First-principles data

Calculations on Hg₃S₂I₂ [Imma, #74] with r²SCAN+rVV10 yield a modulus of rigidity (G) of 7.4 GPa, an E-modulus of 20.1 GPa, a Poisson's ratio ν of 0.35, a ρ of 6.98 g/cm³, a B of 22.5 GPa and a universal elastic anisotropy (A_U) of 1.8. When it is measured, the density is 7.045 g/cm³ (orthorhombic, X-ray density).
With r2SCAN meta-GGA, we obtain for erbium sulfide (ErS₂) [P2₁/c, #14] a modulus of rigidity (G) of 50.8 GPa, an E-modulus of 128 GPa, a Poisson's ratio ν of 0.26, a ρ of 6.55 g/cm³, a B of 89.3 GPa and a universal elastic anisotropy (A_U) of 0.28.
Calculations on tantalum tungsten selenide (Ta₂WSe₆) [C2/m, #12] with r²SCAN+rVV10 yield a modulus of rigidity (G) of 24.9 GPa, an E-modulus of 62.7 GPa, a Poisson's ratio ν of 0.26, a ρ of 8.55 g/cm³, a B of 36.9 GPa and a universal elastic anisotropy (A_U) of 4.5.
Calculations on Y₇Pd₃ intermetallic [P6₃mc, #186] with r2SCAN meta-GGA yield a modulus of rigidity (G) of 18.9 GPa, an E-modulus of 51.2 GPa, a Poisson's ratio ν of 0.35, a ρ of 5.76 g/cm³, a B of 57.7 GPa and a universal elastic anisotropy (A_U) of 0.13.
Calculations on Hf₂PdPt intermetallic [Amm2, #38] with r2SCAN meta-GGA yield a modulus of rigidity (G) of 50.3 GPa, an E-modulus of 138 GPa, a Poisson's ratio ν of 0.37, a ρ of 14.7 g/cm³, a B of 173 GPa and a universal elastic anisotropy (A_U) of 3.1.
With r2SCAN meta-GGA, we obtain for La₂Co₂In intermetallic [Cmmm, #65] a modulus of rigidity (G) of 27.7 GPa, an E-modulus of 71.8 GPa, a Poisson's ratio ν of 0.29, a ρ of 7.05 g/cm³, a B of 56.8 GPa and a universal elastic anisotropy (A_U) of 0.46.
With r²SCAN+rVV10, we obtain for NiSiSe3 [C2/m] a modulus of rigidity (G) of 14.1 GPa, an E-modulus of 36.0 GPa, a Poisson's ratio ν of 0.27, a ρ of 4.73 g/cm³, a B of 19.9 GPa and a universal elastic anisotropy (A_U) of 6.5.
With r2SCAN meta-GGA, we obtain for Pt₂AgSn₄ intermetallic [R3̄m, #166] a modulus of rigidity (G) of 29.1 GPa, an E-modulus of 79.1 GPa, a Poisson's ratio ν of 0.36, a ρ of 10.4 g/cm³, a B of 92.4 GPa and a universal elastic anisotropy (A_U) of 0.53.
With r2SCAN meta-GGA, we obtain for Rh₄AuAl₅ intermetallic [P4/mmm, #123] a modulus of rigidity (G) of 89.2 GPa, an E-modulus of 232 GPa, a Poisson's ratio ν of 0.30, a ρ of 8.96 g/cm³, a B of 194 GPa and a universal elastic anisotropy (A_U) of 0.12.
Calculations on Cr2ReO6 [P42/mnm] with r²SCAN+U yield a modulus of rigidity (G) of 121 GPa, an E-modulus of 310 GPa, a Poisson's ratio ν of 0.28, a ρ of 6.94 g/cm³, a B of 235 GPa and a universal elastic anisotropy (A_U) of 1.4.
Calculations on Sc₂Zr₃Co₂ intermetallic [C2/m, #12] with r2SCAN meta-GGA yield a modulus of rigidity (G) of 42.3 GPa, an E-modulus of 110 GPa, a Poisson's ratio ν of 0.30, a ρ of 5.77 g/cm³, a B of 89.1 GPa and a universal elastic anisotropy (A_U) of 0.14.
Calculations on B2 RuV [Pm3̄m, #221] with r2SCAN meta-GGA yield a modulus of rigidity (G) of 99.7 GPa, an E-modulus of 264 GPa, a Poisson's ratio ν of 0.32, a ρ of 9.38 g/cm³, a B of 250 GPa and a universal elastic anisotropy (A_U) of 0.01.